Calculated properties

Compound & Symmetry & System & Method & Result \\
\hline
Si$_2$GeO$_6$ & C222 & uniaxial strain ∥ [100]: +0.8% & DFT (PBE) & strain energy per atom 0.308 meV per atom; uniaxial stress (+ tensile, − compressive) 0.962 GPa \\
LaFeO$_3$ & R3m & - & revTPSS & calculated band gap E$_g$ 0.8 eV \\
GaB$_3$N$_3$P & Pmm2 & - & GFN1-xTB (tight binding) & CBM effective mass 0.73 mₑ \\
Sn$_3$SiO$_8$ & P2 & - & DFT (PBEsol) & minimum distance from O to its nearest neighbors 1.788 angstrom; maximum first-shell bond length around oxygen 2.087 angstrom \\
Sn$_4$Ge$_2$Se$_3$Te$_3$ & P3m1 & +4.5% shear, axes [0001] and [11-20] & PET-OMat-S (machine-learned potential) & strain energy per atom 3.999 meV per atom; tangential stress 0.991 GPa \\
ZnCl$_2$ & P4$_2$/nmc & - & PBE+D3(BJ) & ε$_s$ 6 \\
FePtPd$_2$ & F-43m & with the lattice vectors of FePtNi$_2$ & DFT (PBE) & magnetization M 0.9 Bohr magnetons per atom \\
NaLiB2O4 & I-4 & - & PET-OMat-S (machine-learned potential) & atomic volume 8 Å3/atom \\